Computed values

pristine TiN(100), surface Ti atom (bonded to 5 N, and to Cl of the adsorbate; 0.1 Å below the adsorbate-free surface's top heavy atom; one of 3 alike) beside the adsorbed product of the step ZrCl4 → ZrCl3* + Cl*, areal coverage of 0.86 per square nanometer by RPBE ΔSCF on r2SCAN+rVV10 geometries (remark: its lab check passed, but had no case like this; the product may have lower forms) → core-level Ti 2p3/2 binding-energy shift (relative to the substrate's own line) 0.05 eV
clean C54-TiSi2(001), surface Ti atom (bonded to 7 Si, and to 5 C of the adsorbate; 0.5 Å above the adsorbate-free surface's top heavy atom) beside reacted HfCp(NMe2)3 (split into C6H18HfN3 (on Si and Ti) and C5H5 (on Ti)), areal coverage of 0.64 per square nanometer by PBEsol ΔSCF on r2SCAN+rVV10 geometries (remark: its lab check passed, but had no case like this; the thin slab distorts; the surface is metastable, as it has a lower form; other products may be lower) → core-level Ti 2p3/2 binding-energy shift (relative to the substrate's own line) 0.80 eV